| crystal | symmetry | system | functional | remark | result |
|---|---|---|---|---|---|
| amorphous Ta2O5 with 4.7 OH per nm² | - | tricarbonyl(trimethylenemethane)ruthenium adsorbed on a full inhibitor layer of ethanol (bound by EtOH + OH* → C2H5O* + H2O; 4.7 per nm²), 1.27 nm² cell, gas at 10 Pa | transition-state theory on optB88-vdW//r2SCAN+rVV10 | not checked against measurements; one patch of a glass that a learned potential made; the slab has a lower form; with estimated vibrations | log10 of the fractional coverage of physisorbed or chemisorbed intact molecules in equilibrium with the gas at 250 °C, not counting reactions -8.0 |
| Mo(110), with half a layer of O in threefold hollows (2×1) | - | etch step *Mo + *OH + HCl(g) → *Mo-Cl + H2O(g) (HCl turning OH into H2O; once the site has reacted with 1 HCl), 1.12 nm² cell | transition-state theory on r2SCAN+rVV10 | not checked against measurements | base-10 logarithm of the forward rate per unoccupied site in s⁻¹, from the gas at 1 Torr, 25 °C 4.0; base-10 logarithm of the forward rate per unoccupied site in s⁻¹, from the gas at 1 Torr, 250 °C 3.7; base-10 logarithm of the forward rate per unoccupied site in s⁻¹, from the gas at 1 Torr, 600 °C 3.7; log10 of the rate constant (s⁻¹) from the adsorbed state at 25 °C 6.4; log10 of the rate constant (s⁻¹) from the adsorbed state at 250 °C 9.3; log10 of the rate constant (s⁻¹) from the adsorbed state at 600 °C 10.9 |
| amorphous HfO$_2$ with 6.7 OH/nm² | - | reaction O-H* + HfCp2Me2 → O-Hf(C5H5)Me2* + CpH (HfCp2Me2 = bis(cyclopentadienyl)dimethylhafnium) at a full inhibitor layer of (dimethylamino)trimethylsilane (bound by SiMe3(NMe2) + H* → SiC3H9* + C2H7N; 2.5 per nm²), 10 Pa gas pressure, 1.19 nm² cell | transition-state theory on HSE06-D3(BJ)//r2SCAN+rVV10 | not checked against measurements; from a constrained structure, not a true saddle; one patch of a glass that a learned potential made; with estimated vibrations | log10 of the site-normalized net reaction rate in s⁻¹ at 150 °C, with competing channels neglected -22.6; log10 of the site-normalized net reaction rate in s⁻¹ at 250 °C, with competing channels neglected -18.8; log10 of the site-normalized net reaction rate in s⁻¹ at 350 °C, with competing channels neglected -16.2 |
| Si$_2$CN$_4$ | Aea2 | In$_{\mathrm{Si}}$, μ_In = -0.23 eV and μ_Si = -2.98 eV, referenced to the elements | r2SCAN with HSE06 band edges | the host itself is unstable; the chemical potentials are unsure; not converged with the cell's size; not checked against measurements | formation energy at the VBM for charge state -1 3.68 eV; formation energy at the VBM for charge state -2 8.94 eV; E$_{form}$ (E$_F$ at midgap) 0.80 eV |
| clean Ru(0001) | - | reaction Ru(tmm)(CO)3 → Ru(tmm)(CO)3* (between the inhibitors; Ru(tmm)(CO)3 = tricarbonyl(trimethylenemethane)ruthenium) at a full inhibitor layer of benzaldehyde (bound by benzaldehyde → C7H5O* + ½ H2; 2.5 per nm²), less one molecule per cell,, 1.57 nm² of surface per supercell | rev-vdW-DF2//r2SCAN+rVV10 | not checked against measurements; the inhibitors move aside, over an unknown barrier | ΔE$_r$ for forming the adsorbed products from the non-interacting reactants -2.25 eV |
| neutral Sc atom interacting with a neutral Tc atom in vacuum | - | collision: head-on, energy: CM frame, electronic state: lowest found | scalar-relativistic Hartree-Fock | not checked against measurements | classical turning point at 3 eV 1.934 angstrom; classical turning point at 10 eV 1.544 angstrom; classical turning point at 30 eV 1.288 angstrom; classical turning point at 100 eV 1.024 angstrom; classical turning point at 300 eV 0.806 angstrom; classical turning point at 1000 eV 0.580 angstrom |
| clean Rh(111) | - | Co atom (bonded to 7 C, and to Rh of the surface) of intact adsorbed CoCp(CO)2, adsorbate coverage of 1.01 per nm² | RPBE ΔSCF on r2SCAN+rVV10 geometries | its lab check passed, but had no case like this; its calibration, in a metal, may not carry over; at best metastable, as a reacted form is lower; less sure for a transition metal in a compound | Co 2p3/2 binding energy (referenced to the Fermi level, calibrated to one measured line) 778.77 eV |
| the gas-phase reaction SiH3CH3 → CH3 + SiH3 | - | - | optB88-vdW//PBE0-D3(BJ) | not checked against measurements | reaction enthalpy at 298 K 352.9 kJ/mol |
| hydroxyl-covered (0001) face of alpha-Al$_2$O$_3$ with 15.3 bridged OH groups/nm² | - | gain peak (mostly the umbrella of CH3 bonded to Si) in the infrared difference spectrum (after less before, reacting groups only, field normal to the surface, 20 cm-1 line width) of the step O-H* + SiMe3(NMe2) → O-SiMe3* + HNMe2, computational cell 1.4 nm² in area | r2SCAN+rVV10 | not checked against measurements; the product may have lower forms | increase in I$_{IR}$ per cell, reported as one line of the same peak amplitude 26 km/mol |
| wet-etch step in which aqueous HF$_2$⁻ breaks the Ge-O bond of the GeO$_2$ cluster model Ge(OH)$_3$-OGe(OH)$_3$ | - | 3 extra explicit H2O, [etchant] = 1 M, associative pathway | r2SCAN-D4/SMD//B3LYP-D4 | this method missed its lab check | Δ‡G at 25 °C (greatest increase from the reactants or any preceding local minimum) 18.3 kJ/mol; per-bond log10 TST rate (rate in s⁻¹) for 1 M etchant at T = 25 °C 9.6 |
| gas-phase reaction GeMe3(NHiPr) → GeMe3(NH2) + propene | - | - | r2SCAN-D4//PBE0-D3(BJ) | not checked against measurements | reaction enthalpy at 298 K 65.8 kJ/mol |
| Nb2N | P-31m | Ru on N's site, the lowest of the inequivalent sites | optB86b-vdW on r2SCAN geometries | not checked against measurements | Ru impurity formation energy, referenced to bulk Ru and N$_2$ 7.07 eV |
| formation of dmap* and BH$_2$* from BH$_2$OCH(CH$_2$N(CH$_3$)$_2$)(CH$_3$)* on the (111) surface of nickel | - | dmap: 1-dimethylamino-2-propoxide | optB88-vdW//rev-vdW-DF2 | not checked against measurements | energy of reaction with all species adsorbed separately 0.37 eV |
| rupture of the silicon-silicon bond of SiH$_2$-SiH$_2$ by the aqueous HF$_2$⁻ anion in the SiH$_2$(SiH$_2$)$_3$ ring used to model amorphous silicon | - | 3 extra explicit H2O, [etchant] = 1 M, associative pathway | ωB97M-V/C-PCM//B3LYP-D4 | this method missed its lab check | Gibbs free energy of the reactant complex relative to the separated reactants at 25 °C 28.0 kJ/mol; activation free energy from the separated reactants to the first transition state (Si–F bond formation) at 25 °C 54.5 kJ/mol; Gibbs free energy of the first intermediate (adduct) relative to the separated reactants at 25 °C 45.7 kJ/mol; free energy of the second transition state (Si–Si bond breaking) with respect to the isolated reactants at 25 °C 55.9 kJ/mol; Gibbs energy of the 2nd intermediate with respect to the infinitely separated reactants at 25 °C (bond ruptured, new group attached to the centre) 40.3 kJ/mol; Gibbs energy ΔG of the post-reactive complex relative to the reactants at infinite separation (25 °C) -113.1 kJ/mol |
| (Mg, Si)-codoped w-AlN with Mg on 4.17% and Si on 4.17% of cation sites | - | no applied stress, one SQS realization with cell contents Al$_{44}$Mg$_2$Si$_2$N$_{48}$ | r²SCAN | the same calculation in r2SCAN+rVV10 missed its lab check | ε$_{xx}$^∞ (x ⊥ c) 4.18; high-frequency relative permittivity ε$_∞$ along c 4.37 |
| gaseous SiMe3(NH2) | - | name: aminotrimethylsilane | ωB97M-V//ωB97X-D3(BJ) | not checked against measurements | vertical ionization potential 9.27 eV; AIE 8.77 eV |
| amorphous SiBCN with 8% H (modelled as Si28B24N54C8H10) | - | reaction Si-C + H2O → Si-OH + H-C of one molecule with one Si-C bond, at one 1.82 Å bond picked for a low transition state, with the attacked Si bonded to 3 N and 1 C, and the leaving C to 1 B and 2 Si at angles of 106° and 133° to the bond | PBE0-D3(BJ) on r2SCAN+rVV10 geometries | the same calculation in r2SCAN+rVV10 missed its lab check on reaction energies; the glass is a bond-switching model; other bonds change too; this glass's gap and easiest reactions may be those of defects; the attacked bond doesn't fully break; counted from a lower form of the glass | net reaction energy E$_{rxn}$ (reference: molecule in vacuum and empty glass matrix, negative values favorable) -0.74 eV |
| the gas-phase dissociative ionization e⁻ + GaMeI → GaI + CH3⁺ + 2 e⁻ | - | - | r2SCAN-D4//ωB97X-D3(BJ) | not checked against measurements | thermodynamic threshold energy at 0 K 11.11 eV |
| interstitial O$_2$ in low-density a-InGaZnO$_4$ (4.75 g/cm³) | - | at a site next to a void, relaxing in charge state 0 to triplet O$_2$ with one O not bonded to any metal and the other bonded to Zn at 2.45 Å, Fermi level at the CBM, relative to O$_2$ gas | HSE | a learned potential made the glass; not checked against measurements, and a related check on crystals missed; without dispersion; one site in one model; includes a lasting rearrangement of the glass | formation energy of the defect in the -1 charge state -0.62 eV; formation energy of the defect in the -2 charge state -0.59 eV |
| layer of SiO$_2$ on top of Si$_3$N$_4$ | - | N atom (bonded to 2 Si at 1.62 Å with an angle of 128°; 3.5 Å from the defect's centre; 3.7 Å into the amorphous Si3N4 from the interface) at an N vacancy (charge -1; 5.8 Å into the amorphous Si3N4 from the interface) in a stack | PBEsol ΔSCF on HSE06 geometries | atoms' shifts narrowly missed their lab check; one small model of the interface | N 1s BE shift (reference: mean peak position inside the amorphous Si$_3$N$_4$, defect absent) -2.61 eV; ΔE$_{init}$(N 1s) relative to the mean binding energy inside defect-free a-Si$_3$N$_4$ -2.43 eV; final-state shift ΔE$_{FS}$(N 1s) vs. the mean line inside a-Si$_3$N$_4$ without the defect -0.18 eV |
| gas-phase dissociation ZnEt(NH2) → Zn(NH2) + C2H5 | - | - | B2GP-PLYP-D3(BJ)//ωB97X-D3(BJ) | not checked against measurements | BDE at 0 K 2.92 eV |
| (Gd, Nb) co-doped monoclinic ZrO$_2$ (P21/c) with 12.5% Gd and 12.5% Nb on the cation sites | - | no applied stress, one SQS realization with cell contents Zr$_{24}$Gd$_4$Nb$_4$O$_{64}$ | HSE | - | average clamped static dielectric constant 21.2; ε$_{min}$^S (static, smallest principal value) 17.2; intermediate principal value of the clamped static dielectric tensor 21.8; maximum principal value of the clamped static dielectric tensor (constant strain) 24.5 |
| clean W(110) | - | C atom (bonded to 2 C, and to 3 W of the surface; one of 2 alike) of intact adsorbed 3-hexyne, adsorbate coverage of 0.88 per nm² | RPBE ΔSCF on r2SCAN+rVV10 geometries | its lab check passed, but had no case like this | C 1s binding energy (referenced to the Fermi level, calibrated to one measured line) 284.10 eV |
| Ge substituting for one Si atom in the outermost atomic layer of Si-terminated CoSi$_2$(111) | - | - | rev-vdW-DF2 | - | height of the germanium atom over the uppermost atoms of the pristine surface 0.23 angstrom; displacement Δr of Ge from its nominal lattice site 0.23 angstrom; r(Ge–nearest Co) 2.38 angstrom; r(Ge–nearest Si) 2.76 angstrom; net Bader charge of Ge 0.20 e; maximal displacement magnitude among host atoms 0.02 angstrom |
| Rh2P | Fm-3m | - | LAK | not checked against measurements | S$_F$, summed over both spins 31.8 Å⁻²; average Fermi velocity 9.18 ×10⁵ m/s; DOS at E$_F$ 0.304 states/(eV atom) |
| Ta(HN(CH3)2)(N(CH3)2)2(NH) adsorbed on N-terminated ε-TaN(10-11) | - | - | RPBE//rev-vdW-DF2 | the same calculation in rev-vdW-DF2 missed its lab check | ΔE$_f$ [Ta(s), CH$_4$(g), NH$_3$(g), H$_2$(g) reference] 4.06 eV |
| hydroxylated bixbyite In$_2$O$_3$(111) surface with 3.4 bridging OH groups per nm² | - | surface O atom (bonded to 2 In, and to Hf of the adsorbate; 0.3 Å below the adsorbate-free surface's top heavy atom) beside the adsorbed product of the step O-H* + HfCl4 → O-HfCl3* + HCl, adsorbate coverage of 0.56 per nm² | HSE06 ΔSCF on r2SCAN+rVV10 geometries | its lab check passed, but had no case like this; the product may have lower forms | O 1s BE (vs. E$_{vac}$ of the adsorbate-free surface, one-point calibration to experiment) 534.71 eV; E$_B$(O 1s) − E$_B$(substrate O 1s) 0.88 eV |
| TlMo6S8 | R-3 | r2SCAN structure | r²SCAN | - | average Fermi velocity 1.61 ×10⁵ m/s |
| HfZrO4 | Pc | C on O's site next to F on O's site, polar orthorhombic phase, Hf and Zr in alternate (001) planes, charge -3, on the O site with 2 Hf at 2.12 to 2.24 Å and 2 Zr at 2.15 to 2.26 Å and the O site with 2 Hf at 2.04 to 2.13 Å and 1 Zr at 2.17 Å, atom: Hf with 5 O at 2.08 to 2.28 Å, 1 C at 2.11 Å and 1 F at 2.43 Å, 2.1 Å from the defect | r²SCAN | - | Hf Bader charge q (ground state) 2.49 e; Δq$_{Bader}$(Hf) relative to the pristine bulk -0.17 e |
| β-Si3N4(0001) with 6.0 NH2 and 6.0 NH per nm² | - | band of the scissor of NH2 bonded to Si (3 modes per cell) at the reacting site before the step N-H* + Hf(OMe)4 → N-Hf(OMe)3* + MeOH, 1.5 nm² cell | r2SCAN+rVV10 | such values missed their lab check in r2SCAN+rVV10 | ω$_{harm}$ (intensity-weighted mean) 1530 cm^-1; harmonic band position after H → D exchange 1149 cm^-1 |
| YZnSn | P6$_3$/mmc | DFT-r2SCAN optimised crystal structure | HSE06 + Boltzmann transport with a constant mean free path | the same calculation in r2SCAN missed its lab check | apparent Hall density at T = 295 K based on the magnitude of the average R$_H$ 0.459 ×10²² cm⁻³; Hall mobility per nm of mean free path at 295 K 2.43 cm2/V·s |
| zinc blende CdS | - | P$_{\mathrm{i}}$ | HSE | the guest may have taken a host atom's site | nearest-neighbour P–S distance, charge state -1 2.10 angstrom |